Calculated properties

At the DFT-r2SCAN level, near-interface In_Hf in an a-HfO2/a-In3GaZn2O8 stack (2.1 Å into the amorphous HfO2 from interface 1, at a site bonded to 8 O) (remark: one site in one model; shallow levels aren't counted) shows an energetically favored charge state with the Fermi level at the top of the valence band of amorphous In3GaZn2O8 of 1 e and a stable charge q with the Fermi energy at the amorphous In3GaZn2O8 conduction-band edge of -1 e.